Simulation summary

| crystal | system | theory | remark | average QTAIM atomic charge of Ca [e] | average QTAIM atomic charge of Hf [e] | average QTAIM atomic charge of Zr [e] | average QTAIM atomic charge of O [e] |
|---|---|---|---|---|---|---|---|
| Ca-doped, O-deficient tetragonal Hf0.75Zr0.25O2 (P42/nmc) with Ca on 6.25% of cation sites and compensating vacancies on 3.12% of O sites | fully relaxed Hf23Zr7Ca2O62 supercell, one special quasi-random structure | r²SCAN+rVV10 | the tetragonal cell is distorted, and is tetragonal only on average | 1.60 | 2.73 | 2.69 | -1.37 |